First-principles data

* VNb2CN2 (space group P-6m2): GGA-PBEsol mean density of states in a window of roughly ±0.2 eV centred on EF 0.420 states/eV per atom, ħω_p (directional average) 3.734 eV, ωp (basal plane) 4.410 eV, direction-averaged ρλ 14.52 10⁻¹⁶ Ω m², ρ0λ within the basal plane 10.59 10⁻¹⁶ Ω m², (ρλ)_c 56.28 10⁻¹⁶ Ω m²